DFT results

* F-covered Si(111) with one adatom bound to each topmost Si, etch step (*Si)3SiF + HCl(g) → (*Si)2SiClF + *SiH (HCl breaking the Si-Si back bond), simulation cell of 1.15 nm²: RPBE//r2SCAN+rVV10 (remark: r2SCAN+rVV10 missed its lab check on barriers) intrinsic activation barrier (referenced to the adsorbed reactants) 2.13 eV, barrier height relative to the separated reactants 2.22 eV, back-reaction barrier 1.63 eV, overall activation energy (maximum energy increase from any state to any subsequent state) 2.22 eV
* non-crystalline SiO2 bearing 4.1 fluorine atoms per nm², etch step (*O)2SiF2 + H2O(g) → (*O)SiF2(OH) + *OH (H2O breaking the Si-O back bond), Si site with initial bond lengths Si-F 1.56, 1.58 Å and Si-O 1.60, 1.61 Å, breaking the 1.61 Å bond, 1.45 nm² cell: HSE06-D3(BJ)//r2SCAN+rVV10 with a CCSD(T) cluster correction (remark: r2SCAN+rVV10 missed its lab check on barriers; one patch of a glass that a learned potential made; one site of one small amorphous model; the surface is metastable, as it has a lower form) intrinsic activation barrier (referenced to the adsorbed reactants) 1.33 eV, barrier height relative to the separated reactants 1.05 eV, back-reaction barrier 1.06 eV, overall activation energy (maximum energy increase from any state to any subsequent state) 1.33 eV